Computed values

orthorhombic antipolar Hf0.5Zr0.5O2 (space group No. 61, Pbca) containing cerium on 6.25% of its cation sites (clamped to the polar phase's (001) plane at +3% biaxial strain, in its own lowest orientation, one quasi-random Hf15Zr15Ce2O64 cell) was studied in DFT (LDA) (remark: not checked against measurements), where its smallest pseudocubic lattice constant equals 4.869 angstrom, its median of the three pseudocubic lattice parameters equals 5.175 angstrom and its longest pseudocubic lattice constant equals 5.371 angstrom.

Within r2SCAN+rVV10, the reaction H2(g) + Cl* → H* + HCl(g) (exchange with a surface group; the molecule's H atom bonds to the surface group's Cl atom, and the rest of the molecule stays on the surface) at a surface Ga atom on otherwise clean GaAs(111)A-2×2 (a neighbouring As bears H, 1.66 nm² cell) is found to have a change in activation energy on including ZPE, with the adsorbed state as the initial state of -0.03 eV, a ZPE correction to the apparent activation barrier, measured from the separated reactants of 0.04 eV, a ΔE_ZPE of adsorption, prior to reaction of 0.06 eV and a zero-point vibrational energy (ZPVE) correction to the reaction energy between separated reactants and separated products of 0.07 eV.